| Compound | System | Theory | Remark | Ca segregation energy relative to the film center, negative when favorable [eV per Ca] |
|---|---|---|---|---|
| unsupported (001) nanosheet comprising 6 cationic layers of orthorhombic Pca21-Hf₀.₅Zr₀.₅O₂ | polar axis c, Hf and Zr in alternate planes, 1×2 cell, with 2 × (OH⁻ added on the positive face and H⁺ added on the negative face), doped with 1 Ca for Hf and 1 O vacancy per 53 Å² cell, dopants in the outermost cation layer at the polarization's positive face | one-shot HSE06 on r²SCAN+rVV10 orbitals and geometries | the same calculation in r2SCAN+rVV10 missed its lab check; includes a lasting rearrangement of the host; includes a rearrangement of a face with the dopants in the middle | -0.455 |
| unsupported ultrathin film of alpha-phase Al₂O₃ (corundum, R-3c) consisting of 7 cation layers parallel to (0001) | indexed on a 4.8 × 4.8 × 13.0 Å cell, 2×2 cell, bare, doped with 2 Ca for Al and 1 O vacancy per 78 Å² cell, dopants in the outermost cation layer | one-shot HSE06 on r²SCAN+rVV10 orbitals and geometries | the same calculation in r2SCAN+rVV10 missed its lab check; includes a lasting rearrangement of the host with the dopants in the middle | -1.939 |